HSE06 with spin-orbit coupling where it matters, averaged at 300 K predicts that C₂₂H₃ [P1̄, No. 2] (carriers: holes) has an average effective mass of holes with the HSE06 hybrid functional of 0.18 m₀.
r²SCAN predicts that CaCuSF [P4/nmm] has a net magnetization of 0.0 μB per atom.